Simulation summary

Ti₆SiTe₂ [No. 189] by r2SCAN meta-GGA -> number of 5p electrons per tellurium atom in filled states 4.4, occupied Te 5p band centre relative to EF -5.23 eV